Within GGA-PBEsol, a substitutional bromine impurity at the oxygen site (Br_O) (1-fold site) in copper selenate [Pnma, No. 62] (1-in-32 replacement) (remark: doubtful) is found to have a lattice constant a of 8.774 Å, a lattice constant b of 6.950 Å, a lattice constant c of 5.239 Å, a mean distance from the doped site to its nearest neighbour of 2.335 Å and a change in volume per atom of 8.358 %. Within r²SCAN, a neutral titanium-on-iridium antisite defect (Ti_Ir) in Ir1 Si1 Ti1 [Pnma, No. 62] (supercell of 24 atoms) is found to have a mean outward shift of the defect site's first shell of neighbours of 0.073 Å and a largest shift of a host atom of 0.128 Å. Within r²SCAN, a substitutional zinc impurity at the aluminum site (Zn_Al) (site 3 of 3) in Ag3 Al2 In1 Se6 [I-4, No. 82] (1-in-4 replacement) is found to have a substitution energy of 1.61 eV. The (001) surface of Ni1 Ta1 [P4/nmm, No. 129] (thickness t = 17.3 Å) was studied in r²SCAN, where its work function equals 4.59 eV.